Computed values

DFT (r2SCAN) run on Zn3BeO4 (I-42m) finished: D_calc = 5.42 g/cm³, energy relative to competing phases = 39 meV/atom, atomisation energy per atom = 4.38 eV atom⁻¹
r²SCAN+rVV10 run on InAsSe (C2/m) finished: exfoliation energy = 16.8 meV Å⁻²
DFT (r2SCAN) run on lithium strontium orthosilicate (P3121) finished: atomic volume = 11.3 Å3/atom
r²SCAN+rVV10 run on WTaTe4 (Pmn21) finished: atomic volume = 26.2 Å3/atom
DFT (r2SCAN) run on SnCo16Si15 (Fm-3m) finished: formation energy from the elements = -0.25 eV atom⁻¹
r²SCAN+rVV10 run on tantalum iridium telluride (P2/m) finished: formation energy from the elements = -0.24 eV atom⁻¹
DFT (r2SCAN) run on Cs3IO5 (P4/nmm) finished: formation energy from the elements = -1.23 eV atom⁻¹
r²SCAN+rVV10 run on Zr3Ba4O10 (I4/mmm) finished: atomic volume = 15.6 Å3/atom
DFT (r2SCAN) run on La2C2Se (C2/c), (101) surface finished: work function Φ = 2.49 eV
DFT (r2SCAN) run on Ba4Sn3O10 (Cmce) finished: D_calc = 6.37 g/cm³, energy relative to competing phases = 80 meV/atom, atomisation energy per atom = 5.17 eV atom⁻¹
DFT (r2SCAN) run on BaCu2SnSe4 (Ama2), neutral Cu vacancy finished: total magnetic moment difference (cell with one vacancy minus perfect cell) = 0.00 μ_B
DFT (r2SCAN) run on CdNi6Y12 (Im-3) (remark: the magnetic order is undecided) finished: largest site-resolved magnetic moment = 0.08 μ_B, saturation magnetic polarisation Js = 0.05 T, absolute spin polarisation at the Fermi level = 3 %
r²SCAN+rVV10 run on Hg4CdSe5 (I-4m2) finished: formation energy from the elements = -0.33 eV atom⁻¹
DFT (r2SCAN) run on B13C2 (R-3m), (12-32) surface finished: surface energy per unit area = 2.95 J/m2
HSE06+D3 run on SnBaLi2Te4 (I-42m) finished: formation energy from the elements = -1.05 eV atom⁻¹
r²SCAN+D4 run on GeSiS3 (P21/c) finished: formation energy from the elements = -0.55 eV atom⁻¹
band alignment (HSE06, as a correction to r²SCAN+rVV10) run on Sn4CaTe5(110) surface (I4/mmm), against: InP (remark: about 0.8 eV less on a face of like energy) finished: HSE06 CBO vs. InP = 0.65 eV
hybrid DFT (HSE06) run on Ca16CN8F7 (P-1) finished: atomic volume = 15.7 Å3/atom
DFT (r2SCAN) run on YLiGe (P-62m) finished: average formation energy E_f for a vacancy set = 2.15 eV
DFT (r2SCAN) run on Nb2CP MAX phase finished: magnetic moment per atom = 0.00 μ_B/atom
r²SCAN with the RPA's correction run on Al3Cr (I4/mmm) finished: mean energy of a vacancy set including the random-phase approximation correction = 1.51 eV
DFT (r2SCAN) run on Hg2Gd(10-11) surface (P6/mmm) (remark: on (10−11), N next to Gd, H to Gd and Hg) finished: NH3 dissociation barrier relative to the adsorbed molecule at the r2SCAN level = 1.13 eV, NH3 dissociation barrier starting from the gas-phase molecule at the r2SCAN level = 0.03 eV, DFT-r2SCAN energy of side-by-side NH3 dissociation products = -0.84 eV, ETS for NH3 dissociation in r2SCAN = 0.032 eV
DFT (r2SCAN) run on IrBaO5 (P-1) finished: magnetic moment per atom = 0.00 μ_B/atom
DFT (r2SCAN) run on Sc2Co5B4 (Pbam), (100) surface finished: work function Φ = 3.90 eV